{"compound": "β-silicon nitride", "system": "interstitial Au atom, charge 0, spin 1/2, about C3h symmetry, nucleus: N with 3 Si at 1.74 to 1.75 Å, 2.88 Å from the atom with the most spin, mean of 6 alike", "method": "hybrid DFT (HSE06)", "¹⁴N Fermi contact hyperfine constant [MHz]": 4.76, "nitrogen-14 anisotropic hyperfine parameter (A∥ − a)/2 [MHz]": 1.43, "C_Q(¹⁴N) [MHz]": -2.31, "asymmetry parameter η": 0.03, "net spin within the atom's Voronoi cell [electrons]": 0.032, "s-orbital spin population in the atom's PAW sphere [electrons]": 0.002}